First-principles data

GaAl3Sb4 (R3m), Hg substituting for Ga, 1 in 4 by LDA (remark: doubtful: it includes the strain energy of another functional's geometry) -> energy of substitution 0.9 eV
Na2Nb4O11 (C2/m, no. 12), point defect Cu_Na, 1 in 4 by GGA-PBEsol -> energy of substitution 3.2 eV
HgInGaTe4 (I-4, no. 82), point defect Ge_In, 1 in 5 by GGA-PBE (remark: doubtful) -> energy of substitution 1.1 eV
ScGaAlInO6 (R3), Pb substituting for Sc, 1 in 4 by r²SCAN -> energy of substitution 7.9 eV
Mo4S5Te3 (P3m1), P substituting for S (site 1 of 5), 1 in 20 by PBE+D3(BJ) -> energy of substitution 1.4 eV
ordered Hg0.5Mg0.5Se (P63mc, no. 186), point defect Br_Se (next to 1 Hg and 3 Mg), 1 in 16 by MACE-MPA-0 (machine-learned potential) -> energy of substitution -0.3 eV
ordered Ge0.75Si0.25O2 (Pmmm, no. 47), point defect Ga_Ge (site 3 of 3), 1 in 12 by GGA-PBEsol -> energy of substitution 1.2 eV
ordered Mg0.5Cd0.5Te (P3m1, no. 156), point defect As_Te (next to 3 Cd and 1 Mg), 1 in 18 by GGA-PBEsol -> energy of substitution 1.6 eV
ordered CuSe0.5Te0.5 (Pmm2, no. 25), point defect Ga_Cu (8-fold site), 1 in 16 by PBE+D3(BJ) (remark: doubtful) -> energy of substitution -0.5 eV
NbMoCN (R3m, no. 160), point defect Sb_Mo, 1 in 7 by PET-OMat-S (machine-learned potential) -> energy of substitution 4.0 eV
ZrVS4 (P-6m2), Cl substituting for S (next to 3 Zr), under +1% of biaxial strain in the (0001) plane, 1 in 16 by r²SCAN (remark: doubtful: it includes the strain energy of another functional's geometry) -> energy of substitution -0.9 eV
ordered Cs₀.₇₅Rb₀.₂₅F (No. 221), K replacing Rb, 1 in 4 by GGA-PBEsol -> energy of substitution 0.1 eV